Computed values

a V16Mg9O25(100) slab (space group C2/m) was studied in r2SCAN+U, where its surface energy per unit area equals 1.25 J/m².
Within r2SCAN, a Ru8Ni8Sc6Si7(211) slab (space group Fm-3m) (non-spin-polarized) is found to have a surface energy per unit area of 2.29 J/m².
Within r2SCAN, an antifluorite Ir2P(210) slab is found to have a surface energy per unit area of 2.14 J/m².
The (0001) surface of MnFe6 (space group P-6m2) was studied in r2SCAN, where its surface energy per unit area equals 2.07 J/m².
Within r2SCAN, a Ti8Ni2CaNaN12(711) slab (space group C2/m) is found to have a surface energy per unit area of 1.05 J/m².
Within r2SCAN+rVV10, a PdTe15O31(20-1) slab (space group P1) is found to have a surface energy per unit area of 0.57 J/m².
The (001) surface of Cs2TiS3 (space group Cmcm) was studied in r2SCAN+rVV10, where its surface energy per unit area equals 0.33 J/m².
a BeCo2(312) slab (space group I4/mcm) was studied in PBEsol, where its surface energy per unit area equals 2.95 J/m².
a CdSrCs2I6(0001) slab (space group R3) was studied in r2SCAN+rVV10, where its surface energy per unit area equals 0.15 J/m².
a HfN(01-18) slab (space group R-3m) was studied in r2SCAN, where its surface energy per unit area equals 2.21 J/m².
a full-Heusler AuBa2Sb(110) slab was studied in r2SCAN+rVV10, where its surface energy per unit area equals 0.63 J/m².
an AlMn2AgTe4(213) slab (space group I-42m) was studied in r2SCAN+rVV10 (remark: may be polar), where its surface energy per unit area equals 0.56 J/m².
an ordered GeSe0.5S0.5(301) slab (space group P2_1/m) was studied in r2SCAN+rVV10, where its surface energy per unit area equals 0.33 J/m².
a BeLiPO4(3-1-21) slab (space group R3) was studied in r2SCAN, where its surface energy per unit area equals 1.09 J/m².
The (10-12) surface of BaAgAs (space group P63/mmc) was studied in r2SCAN+rVV10, where its surface energy per unit area equals 0.80 J/m².
a VNa7O6(111) slab (space group P2_13) was studied in r2SCAN (remark: may be polar), where its surface energy per unit area equals 0.62 J/m².
Within r2SCAN, a Fe2Se3(001) slab (space group Pmmn) is found to have a surface energy per unit area of 0.05 J/m².
Within r2SCAN+rVV10, an AgSbSe(1-10) slab (space group P-1) is found to have a surface energy per unit area of 0.46 J/m².
a Mn8Pr4GeSi3C4(100) slab (space group Pmm2) was studied in r2SCAN, where its surface energy per unit area equals 1.79 J/m².
Within r2SCAN, a GaMn2SrGe(103) slab (space group I4mm) is found to have a surface energy per unit area of 1.02 J/m².
The (114) surface of LaZnPO (space group P4/nmm) was studied in r2SCAN, where its surface energy per unit area equals 0.92 J/m².
Within r2SCAN, a Zr3SiO8(103) slab (space group I-42m) is found to have a surface energy per unit area of 1.52 J/m².
Within r2SCAN, the (3-2-12) surface of Na6WO6 (space group R-3) is found to have a surface energy per unit area of 0.60 J/m².
Within r2SCAN, an Al4Ni3Tc7V7B14(115) slab (space group Amm2) (non-spin-polarized) is found to have a surface energy per unit area of 2.43 J/m².